First-principles data

At the DFT-r2SCAN level, YPd₈P₂ [C2/m] shows a mean Bader charge on yttrium atoms of 1.89 e, a mean Bader charge on palladium atoms of -0.23 e and a mean Bader charge on phosphorus atoms of -0.01 e.
According to DFT-r2SCAN, Ni₅SnAs [P4/mmm] has a mean Bader charge on nickel atoms of -0.05 e, a mean Bader charge on tin atoms of 0.52 e and a mean Bader charge on arsenic atoms of -0.26 e.
At the DFT-r2SCAN level, Pd₇AuTe₂ [I4/mmm] shows a mean Bader charge on palladium atoms of -0.07 e, a mean Bader charge on gold atoms of -0.19 e and a mean Bader charge on tellurium atoms of 0.33 e.
At the r²SCAN+rVV10 level, FeC3O3Se [P-1] shows a mean Bader charge on iron atoms of 0.73 e, a mean Bader charge on carbon atoms of 0.99 e, a mean Bader charge on oxygen atoms of -1.19 e and a mean Bader charge on selenium atoms of -0.14 e.
According to DFT-r2SCAN, CaAg₂F₈ [C2/c] has a mean Bader charge on silver atoms of 1.54 e, a mean Bader charge on calcium atoms of 1.72 e and a mean Bader charge on fluorine atoms of -0.60 e.
At the DFT-r2SCAN level, YAg₅Ga₇ [Imm2] shows a mean Bader charge on yttrium atoms of 1.64 e, a mean Bader charge on silver atoms of -0.34 e and a mean Bader charge on gallium atoms of 0.01 e.
At the DFT-r2SCAN level, WMoCr [P3m1] shows a mean Bader charge on tungsten atoms of -0.25 e, a mean Bader charge on molybdenum atoms of -0.03 e and a mean Bader charge on chromium atoms of 0.28 e.
At the r²SCAN+rVV10 level, C₉H₆S₂ [P1̄] shows a mean Bader charge on carbon atoms of -0.09 e, a mean Bader charge on hydrogen atoms of 0.08 e and a mean Bader charge on sulfur atoms of 0.18 e.
At the DFT-r2SCAN level, CaGa₂O₄ [Ama2] shows a mean Bader charge on calcium atoms of 1.65 e, a mean Bader charge on gallium atoms of 1.90 e and a mean Bader charge on oxygen atoms of -1.36 e.
According to DFT-r2SCAN, La₂Ni₃GaSn₄ [P4̄m2] has a mean Bader charge on lanthanum atoms of 1.49 e, a mean Bader charge on nickel atoms of -0.62 e, a mean Bader charge on gallium atoms of -0.20 e and a mean Bader charge on tin atoms of -0.23 e.
At the r²SCAN+rVV10 level, V₇Te₁₂ [C2/m] shows a mean Bader charge on vanadium atoms of 1.12 e and a mean Bader charge on tellurium atoms of -0.65 e.
At the DFT-r2SCAN level, YTaFe2 [P4/mmm] shows a mean Bader charge on yttrium atoms of 1.39 e, a mean Bader charge on tantalum atoms of 0.75 e and a mean Bader charge on iron atoms of -1.07 e.
According to DFT-r2SCAN, Sr₂Mg₁₂Ga₇ [P3̄] has a mean Bader charge on strontium atoms of 1.34 e, a mean Bader charge on magnesium atoms of 1.40 e and a mean Bader charge on gallium atoms of -2.79 e.
At the DFT-r2SCAN level, Nb₃AuC₂ [P6₃/mmc] shows a mean Bader charge on niobium atoms of 1.60 e, a mean Bader charge on gold atoms of -1.07 e and a mean Bader charge on carbon atoms of -1.87 e.
According to DFT-r2SCAN, LaHg₂ [P6/mmm] has a mean Bader charge on lanthanum atoms of 1.47 e and a mean Bader charge on mercury atoms of -0.73 e.
According to DFT-r2SCAN, La₆RuRh₂Ir [R3] has a mean Bader charge on lanthanum atoms of 1.16 e, a mean Bader charge on ruthenium atoms of -1.73 e, a mean Bader charge on rhodium atoms of -1.65 e and a mean Bader charge on iridium atoms of -1.90 e.
According to r²SCAN+rVV10, LaCuPBr [R-3m] has a mean Bader charge on lanthanum atoms of 1.70 e, a mean Bader charge on copper atoms of 0.23 e, a mean Bader charge on phosphorus atoms of -1.23 e and a mean Bader charge on bromine atoms of -0.71 e.
According to DFT-r2SCAN, TaAu5 [P4/mmm] has a mean Bader charge on tantalum atoms of 1.25 e and a mean Bader charge on gold atoms of -0.25 e.
According to DFT-r2SCAN, Ca₂NiN₂ [I4/mmm] has a mean Bader charge on calcium atoms of 1.47 e, a mean Bader charge on nickel atoms of 0.30 e and a mean Bader charge on nitrogen atoms of -1.62 e.
At the r²SCAN+rVV10 level, C₂₂H₂₀N₂O₃ [P1] shows a mean Bader charge on carbon atoms of 0.03 e, a mean Bader charge on hydrogen atoms of 0.06 e, a mean Bader charge on oxygen atoms of -0.57 e and a mean Bader charge on nitrogen atoms of -0.12 e.
At the r²SCAN+rVV10 level, CsRb₂InBi₂ [Ibam] shows a mean Bader charge on cesium atoms of 0.65 e, a mean Bader charge on rubidium atoms of 0.73 e, a mean Bader charge on indium atoms of 0.27 e and a mean Bader charge on bismuth atoms of -1.19 e.
At the DFT-r2SCAN level, MgRh₂Al₂ [P4/mbm] shows a mean Bader charge on magnesium atoms of 1.58 e, a mean Bader charge on rhodium atoms of -2.56 e and a mean Bader charge on aluminum atoms of 1.76 e.
At the r²SCAN+rVV10 level, C12H18Cl3NO2Si2Ti [P-1] shows a mean Bader charge on chlorine atoms of -0.59 e.
At the DFT-r2SCAN level, ScMg₂Pd₂Zn [Pmc2₁] shows a mean Bader charge on scandium atoms of 1.60 e, a mean Bader charge on magnesium atoms of 1.50 e, a mean Bader charge on palladium atoms of -2.21 e and a mean Bader charge on zinc atoms of -0.19 e.